Calculated properties

Compound, Symmetry, System, Theory, Result
Al₃Sc (scandium trialuminide), Pm-3m, "random substitution of aluminum by magnesium, 5.8 defects per 100 lattice sites, i.e. 8% of the Al sublattice", GGA-PBEsol, closest Mg···Mg contact 2.92 Å; smallest separation between any magnesium atom and its nearest scandium neighbour 2.90 Å; smallest separation between any magnesium atom and its nearest aluminum neighbour 2.88 Å; closest Sc···Sc contact 3.93 Å; smallest separation between any scandium atom and its nearest aluminum neighbour 2.80 Å; closest Al···Al contact 2.83 Å
Al (aluminum), Fm-3m, "random substitution of aluminum by magnesium, N_defects/N_sites = 25.0/100", GGA-PBEsol, closest Mg···Mg contact 2.88 Å; smallest separation between any magnesium atom and its nearest aluminum neighbour 2.84 Å; closest Al···Al contact 2.78 Å